Computed values

- InGaZnO4 with an amorphous structure, O atom (bonded to 1 In and 2 Ga; 2.07 Å from the defect) at an O vacancy holding two H (charge +2; as one H on metal and a hydroxyl; the missing O was bonded to 1 Ga and 3 Zn; nearest metals Zn at 1.8 Å, Zn at 1.9 Å, Zn at 2.7 Å, Ga at 3.1 Å and In at 3.4 Å): r2SCAN (remark: such values missed their lab check; a learned potential made the glass) oxygen-17 quadrupolar coupling C_Q 5.23 MHz, quadrupolar asymmetry parameter η_Q 0.82
- amorphous In-Ga-Zn oxide (In:Ga:Zn = 1:1:2), O atom (neighbours Zn at 1.84 Å (which has 3 O), Zn at 1.95 Å (4 O), Zn at 2.16 Å (5 O), In at 2.21 Å (6 O)), defect-free, quenched sample 1, 1 eV broadening, energy scale calibrated to ZnO's measured peak: r2SCAN with a full core hole (remark: not checked against measurements; a learned potential made the glass) σ_peak (O K-edge absorption, 1st of 3 peaks) 0.91 Mb, σ_peak (O K-edge, 2nd of 3 peaks) 0.83 Mb, O K-edge absorption cross section at the 3rd of 3 peaks 0.44 Mb
- selenium–osmium neutral-atom pair in isolation, sign convention: + for a positive Os end, state: lowest found: scalar-relativistic r2SCAN dipole moment μ at an interatomic distance of 0.35 Å -1.11 D, dipole moment μ at an interatomic distance of 0.4 Å 0.65 D, dipole moment μ at an interatomic distance of 0.45 Å -1.37 D, dipole moment μ at an interatomic distance of 0.5 Å -4.28 D, dipole moment μ at an interatomic distance of 0.6 Å -3.76 D, dipole moment μ at an interatomic distance of 0.7 Å -3.10 D
- one added water molecule (whole or as two hydroxyls) in amorphous In-Ga-Zn oxide (In:Ga:Zn = 2:3:1), at a site beside a void where it rests at charge 0 as two hydroxyls, with O bonded to Ga at 2.08 Å, In at 2.20 Å, In at 2.36 Å, and O bonded to In at 2.11 Å, In at 2.22 Å: DD-PBE0 (remark: a learned potential made the glass; not checked against measurements, and a related check on crystals missed; one site in one model) E(2 OH) − E(intact molecule) -0.49 eV
- the reaction Ni(iPr-dad)2(g) + 2 SiH4(g) → NiSi2(s) + iPr-dad(g) + CH3CHCH2(g) + CH2CCH2(g) + 2 HCN(g) + 6 H2(g), iPr-dad: 1,4-diisopropyl-1,4-diazabutadiene: optB88-vdW//rev-vdW-DF2 (remark: this method missed its lab check, putting depositions too far uphill) ZPE-uncorrected reaction energy (electronic energies only) 5.30 eV, Gibbs free energy change at 200 °C for gaseous reactants and products each at 1 bar -1.29 eV, Gibbs free energy change at 300 °C for gaseous reactants and products each at 1 bar -2.46 eV, Gibbs free energy change at 400 °C for gaseous reactants and products each at 1 bar -3.65 eV
- second transition state in the aqueous cleavage of the Si-O bond of Si(OH)2-O in the ring Si(OH)2O(Si(OH)2O)3 (a cluster model of SiO2) by F⁻, 3 further explicit waters, etchant at 1 mol/L, associative path; at this point: Si-O breaks: B3LYP-D4/C-PCM Si–O(leaving group) distance 2.406 Å, magnitude of the imaginary wavenumber 105 cm⁻¹
- organosilicate glass (SiCOH) with one methyl group to three Si (modelled as Si30C10O55H30), reaction Si-CH3 + NH3 → Si-NH2 + CH4 of one molecule with one Si-CH3 bond, at one 1.83 Å bond picked for a low product, with the attacked Si bonded to 3 O and 1 C, and the leaving C to 3 H and 1 Si at angles of 109°, 112° and 113° to the bond: PBE0-D3(BJ) on r2SCAN+rVV10 geometries (remark: not checked against measurements; the glass is a bond-switching model) energy of the unreacted molecule adjacent to the bond vs. the isolated molecule and guest-free glass 0.02 eV
- anatase-type TiO2 containing 2 interstitial H and 1 Ti-site Be for every 16 formula units, lowest-energy configuration found, zero stress, space group P1, axes of the ideal anatase cell with a ≤ b: r2SCAN+rVV10 (remark: not checked against measurements; includes local shifts around the defects) average polar displacement of Ti along a 0.002 Å, average polar displacement of Ti along b 0.013 Å, mean Ti polar displacement along the c axis 0.007 Å, ionic polarization calculated from formal charges 7.1 μC/cm2
- amorphous In2O3, In atom (bonded to 5 O; 3.65 Å from the defect) at an O vacancy (charge +2; the missing O was bonded to 3 In; nearest metals In at 2.1 Å, In at 2.1 Å, In at 2.3 Å, In at 3.5 Å and In at 3.6 Å): r2SCAN (remark: not checked against measurements; a learned potential made the glass; includes a lasting rearrangement of the glass; without the cell's charged background, about 0.2 eV higher per unit of positive charge; with the core hole its sign may differ) initial-state chemical shift of the In 1s binding energy from its mean in the defect-free film 0.71 eV, defect-induced initial-state shift in the In 1s binding energy of the same atom 0.28 eV
- the reaction C2H5* → CH3CH* + H* on Si-terminated C49-TiSi2(021) (axes a < c < b): RPBE//rev-vdW-DF2 (remark: not checked against measurements) reaction energy with each species adsorbed separately 0.57 eV
- a-SiO2 with an OH site density of 4.1 sites/nm², reaction [C2F3O2]* + Ru(EtCp)2 → EtCp* + [C2F3O2]Ru(EtCp) (Ru(EtCp)2 = bis(ethylcyclopentadienyl)ruthenium) at a full inhibitor layer of CF3COOH (bound by CF3COOH + OH* → C2O2F3* + H2O; 3.4 per nm²), less one molecule per cell,, 1.45 nm² of surface per supercell: rev-vdW-DF2//r2SCAN+rVV10 (remark: not checked against measurements; a higher saddle may lie on the way; from a constrained structure, not a true saddle; one patch of a glass that a learned potential made; the slab has a lower form) energy of the transition state with respect to the separated reactants 1.79 eV, transition-state energy relative to the adsorbed state 2.51 eV
- aqueous reaction HF + H10N6Si4 (SMILES N1[SiH]2N[SiH]3N[SiH]1N[SiH](N2)N3) → H11FN6Si4 (SMILES N[SiH]1N[SiH]2N[SiH](F)N[SiH](N1)N2), solutes in molecular (undissociated) form, 1 M in pure water, implicit solvation only: ωB97M-V/SMD//B3LYP-D4 (remark: checked against only a few measurements; the continuum hydrates HF too weakly) Gibbs free energy change for the reaction at 25 °C -136.7 kJ mol⁻¹, electronic energy difference ΔE_el (products minus reactants) -163.1 kJ mol⁻¹
- a Si dangling bond (backed by two Si and one O) with added OH near the interface of HfO2 on Si(001), 0.6 Å into the Si from interface 2, the lower (001) face of Si against HfO2: r2SCAN (remark: one site in one model; the site was built around H, so may be tight; a lower structure may be missing; not checked against measurements) passivation reaction energy (negative if exothermic) exchanging atoms with O2 molecules and H2 molecules (Fermi level at mid-gap of Si) -4.88 eV, passivation reaction energy ΔE_r (products minus reactants, H2O source, 1/2 H2 by-product, E_F at mid-gap of Si) -2.40 eV
- clean Ru(0001), tetrakis(dimethylamido)hafnium adsorbed on a full inhibitor layer of HCOOH (bound by HCOOH → CHO2* + ½ H2; 7.6 per nm²), 1.57 nm² of surface per supercell: optB88-vdW//r2SCAN+rVV10 (remark: not checked against measurements) molecular ΔE_ads (negative for binding) -1.11 eV
- otherwise clean Si(001)-2×1, reaction AlCl2* → AlCl* + Cl* (decomposition of an adsorbed fragment; the group's Cl moves to a surface Si atom that is two bonds from its site, and its Al atom bonds to a surface Si atom that is three or more bonds from its site) at the two atoms of one dimer (Si-AlCl2 and Si-Cl), 2.36 nm² cell: HSE06-D3(BJ)//r2SCAN+rVV10 (remark: not checked against measurements; the initial surface has a lower form; the surface rearranged as it relaxed) reaction energy -0.01 eV, reaction energy to the product, at the best site found -0.78 eV
- an isolated pair of neutral C and As atoms, lowest electronic state found, classical scattering by the repulsive part of the potential, by centre-of-mass energy: scalar-relativistic MP2 (remark: not checked against measurements) σ_MT(E = 100 eV) 2.27 Å², σ_MT(E = 300 eV) 1.24 Å², σ_MT(E = 1000 eV) 0.575 Å², σ_MT(E = 3000 eV) 0.242 Å²
- clean β-Si3N4(0001), reaction HfCl4 → HfCl3* + Cl* (dissociative adsorption), slab model with a 1.50 nm² lateral cell: r2SCAN+rVV10 (remark: not checked against measurements; other bonds change too) reaction energy relative to the separated reactants -5.79 eV
- third intermediate in the aqueous cleavage of the Ge-O bond of GeCl3-OGeH3 (a cluster model of GeO2) by H2O2 (keeping its O-O bond), 3 further explicit waters, etchant at 1 mol/L, associative path; at this point: adduct: B3LYP-D4/C-PCM Ge–O(leaving group) distance 1.977 Å
- acid–base equilibrium [Ru(C6H5N3)(H2O)5]²⁺ ⇌ H⁺ + [Ru(C6H4N3)(H2O)5]⁺ in aqueous medium, ligand, in any protonation state: benzotriazole: r2SCAN-D4/SMD//B3LYP-D4 with 12 explicit outer waters (remark: the same calculation in ωB97M-V/SMD missed its lab check; the method's mean absolute error on like measurements is 2.6 log units) pKa (25 °C) 1.6
- decomposition of adsorbed Rh(hfac)(CO)2 to adsorbed Rh(CO)2 and adsorbed hexafluoroacetylacetonate on Rh(111), hfac: hexafluoroacetylacetonate: harmonic transition-state theory on optB88-vdW//rev-vdW-DF2 (remark: the same calculation in rev-vdW-DF2 missed its lab check on barriers) log10 of the rate constant of the forward reaction in s⁻¹ at 200 °C 3.6, log10 of the rate constant of the forward reaction in s⁻¹ at 300 °C 5.2, log10 of the rate constant of the forward reaction in s⁻¹ at 400 °C 6.4, common logarithm of the rate constant of the back reaction in s⁻¹ per site, at 300 °C and unit coverages 7.3, log10 of the reactive sticking coefficient at 300 °C 0.0
- SiBr2(CH3)2 on Mo(110): optB88-vdW//rev-vdW-DF2 (remark: the same calculation in rev-vdW-DF2 missed its lab check on binding energies) adsorption free energy in the harmonic approximation at 200 °C and 10 Pa 0.25 eV, adsorption free energy in the harmonic approximation at 300 °C and 10 Pa 0.50 eV, adsorption free energy in the harmonic approximation at 400 °C and 10 Pa 0.75 eV
- monoclinic HfO2 (space group P21/c), N interstitial, charge state +1: r2SCAN q_Bader(Hf) for one atom 3.5 Å from the defect center 2.65 e, q_Bader(O) for one atom 3.9 Å from the defect center -1.35 e, q_Bader(O) for one atom 4.8 Å from the defect center -1.34 e
- polar dissociation of an isolated SiFCl2I molecule to SiFCl2⁺ and I⁻ by electron impact: r2SCAN-D4//ωB97X-D3(BJ) (remark: not checked against measurements) E_th (thermochemical, 0 K) 8.36 eV
- cadmium–lanthanum neutral-atom pair in isolation, b = 0 trajectory on the lowest electronic state found, as a function of relative translational energy: scalar-relativistic r2SCAN (remark: not checked against measurements; r2SCAN's free La atom has a configuration that isn't the lowest in CCSD(T)) internuclear separation at closest approach for E = 1 eV 2.418 Å, internuclear separation at closest approach for E = 3 eV 2.195 Å, internuclear separation at closest approach for E = 10 eV 1.876 Å, internuclear separation at closest approach for E = 30 eV 1.565 Å, internuclear separation at closest approach for E = 100 eV 1.243 Å
- clean W(110), tetrakis(dimethylamido)hafnium adsorbed on a full inhibitor layer of trimethoxy(phenyl)silane (bound by SiPh(OMe)3 → SiC9H13O3* + ½ H2; 1.3 per nm²), 1.48 nm² of surface per supercell: transition-state theory on r2SCAN+rVV10 (remark: not checked against measurements; with estimated vibrations) Arrhenius desorption activation energy of the intact molecule at 250 °C 0.98 eV, log10 of the frequency factor for molecular desorption in s⁻¹ at 250 °C 19.1, 150 °C rate constant for desorption as the intact molecule, as log10(k/s⁻¹) 7.4, 250 °C rate constant for desorption as the intact molecule, as log10(k/s⁻¹) 9.7, 350 °C rate constant for desorption as the intact molecule, as log10(k/s⁻¹) 11.2
- NiCl2 bulk (space group R-3m), etch reaction NiCl2(s) + 2 HNMe2(g) → Ni(NMe2)2(g) + 2 HCl(g): RPBE//r2SCAN+rVV10 (remark: only r2SCAN+rVV10 has a lab check's verdict; its electronic state is in doubt) ΔE_overall per atom removed 2.28 eV
- Y2ReC2 (space group Pnma), lattice parameters b < a < c: r2SCAN lattice parameter a 6.573 Å, lattice parameter b 5.118 Å, cell length c 9.888 Å
- H/Si0.5Ge0.5(100)-(2×1) with 1 H on every dimer atom, reaction Si-H* + TiCl4 → Si-TiCl3* + HCl (ligand exchange on a hydrogen-ended surface), slab model with a 1.22 nm² lateral cell: HSE06-D3(BJ)//r2SCAN+rVV10 with a ωB97M-V cluster correction (remark: not checked against measurements; one random arrangement of the alloy) forward reaction barrier from the adsorbed state 1.66 eV, E_TS − E(separated reactants) 1.09 eV, reverse activation energy from the adsorbed products 0.50 eV, overall reaction barrier, maximum energy rise from any state to a subsequent state, including product desorption 1.66 eV
- alpha-Al2O3 (space group R-3c), Br on the O site, charge state +1: HSE06 on-site spring constant k_min of bromine in the most compliant direction 11.3 eV/Å², middle eigenvalue of the on-site force-constant matrix of Br 26.2 eV/Å², on-site spring constant k_max of bromine in the direction of greatest stiffness 35.9 eV/Å²
- elementary step Ni(PF3)4* → Ni(PF3)3* + PF3* on NiAl(110) with mixed Al/Ni termination: RPBE//rev-vdW-DF2 TS energy vs. gas-phase reactant 1.66 eV
- (0001) facet of a graphite crystal, one impact of a neutral 30 eV Ar atom, incident along the normal, aimed at a point 0.1 Å from the highest C atom, on a line that passes 0.10 Å from C at the top and 1.36 Å from C at the top, slab at 0 K, at the moment of the greatest force on the projectile: PBEsol on r2SCAN geometries (remark: not checked against measurements; one trajectory, not a mean) potential energy change ΔE_pot from the resting slab and far-off projectile 14.46 eV
- Ni substituting for Al at the (101)[010] symmetric tilt grain boundary in θ-CuAl2, 4.34 at/nm² of solute: LAK + Landauer transport (remark: the same calculation in r2SCAN missed its lab check on pure metals' clean boundaries; a lower structure of the clean boundary exists; the functionals differ widely on the added resistance; may not be converged) additional specific resistance due to the solute 0.060 fΩ m², AR 0.736 fΩ m², electron reflection coefficient R (mean) 41.3 %, specific Landauer conductance (per unit area) 0.5613 ×10¹⁵ S/m²